| Formula | Symmetry | Functional | ΔEf [eV atom⁻¹] |
|---|---|---|---|
| Cr₂ZrO₄ | I4₁/a | r2SCAN+U | -2.67 |